## BaPbSe2 [C2/c]
r2SCAN meta-GGA results
bulk modulus: 29 GPa

## RuSb2O6 [P42/mnm]
r2SCAN meta-GGA results
bulk modulus: 190 GPa

## Li3Ga4AsTe6 [R3]
r2SCAN meta-GGA results
bulk modulus: 36 GPa

## Co15V(TeO3)8F16 [P1]
r2SCAN+U results
bulk modulus: 81 GPa

## ScAl7O12 [Pc]
r2SCAN meta-GGA results
bulk modulus: 238 GPa

## BaLa9Ge2S8 [P4/nmm]
r2SCAN meta-GGA results
bulk modulus: 71 GPa

## FePt4 [I4/m]
r2SCAN meta-GGA results
bulk modulus: 247 GPa

## Mg2Ir5BeB2 [P4/mbm]
r2SCAN meta-GGA results
bulk modulus: 239 GPa

## Ga4AlN5 [Cmc21]
r2SCAN+rVV10 results
bulk modulus: 203 GPa

## Ta3Be2Si [Pnma]
r2SCAN meta-GGA results
bulk modulus: 209 GPa

## TiTaN3 [R3c]
r2SCAN meta-GGA results
bulk modulus: 258 GPa

## Lu2Sc3O7 [C2/m]
r2SCAN meta-GGA results
bulk modulus: 191 GPa